Calculated properties

Compound  Symmetry  System  Method  Remark  Result
MoNbS₂Se₂  P3m1  -  r2SCAN+rVV10  -  density of electronic states g(E) within roughly 0.2 eV on either side of the Fermi level 0.446 states/eV per atom
V₂MnCrO₈  C2/m  (001) in-plane biaxial strain of +1%, no out-of-plane cell relaxation  DFT (LDA)  -  total magnetic moment per atom 0.58 Bohr magnetons per atom
Os₂ThB₂  Fddd  (010) in-plane biaxial strain of +1.5%, no out-of-plane cell relaxation  DFT-r2SCAN  -  lowest Γ-point phonon frequency excluding acoustic modes (imaginary reported as negative) 60.47 cm⁻¹
ordered Ge₁.₅Si₁.₅N₄  R3̄m  (0001) biaxial strain, ε = +1.5%  SevenNet-0 (machine-learned potential)  -  V/N 9.6 Å³/atom
GeSi₅C₆  P3m1  -  MACE-MPA-0 (machine-learned potential)  -  formation energy -0.16 eV atom⁻¹
ordered Sn₀.₅Si₀.₅C  R3m  -  rVV10  -  density of electronic states g(E) within roughly 0.2 eV on either side of the Fermi level 0.089 states/eV per atom
PbSiCSn  Pmm2  uniaxial strain ε = -2% along [010]  rev-vdW-DF2  doubtful  elastic strain energy 2.697 meV atom⁻¹
SnMnCaO₄  Imma  +3% uniaxial deformation along [100], cell otherwise fixed  DFT (LDA)  -  total magnetic moment per atom 0.69 Bohr magnetons per atom
Bi7AsSe4  P3m1  -  revPBE+D3(BJ)  doubtful: it includes the strain energy of another functional's geometry  formation energy -0.17 eV atom⁻¹
Pb₃CGe₂  P3m1  -  PET-OMat-S (machine-learned potential)  -  Voigt–Reuss–Hill shear modulus 17.19 GPa; E_VRH 45.38 GPa; elastic modulus C11 63.24 GPa; elastic modulus C12 31.54 GPa; elastic modulus C13 27.33 GPa; elastic modulus C33 79.88 GPa
VNbO4  Cmmm  -3% uniaxial strain along [100], other dimensions held  DFT-PBEsol  -  total magnetic moment per atom 0.30 Bohr magnetons per atom
ordered PtS₀.₅Te₀.₅  -  nanosheet, +1% uniaxial strain along the shortest lattice vector  DFT (LDA)  doubtful  work function φ 4.81 eV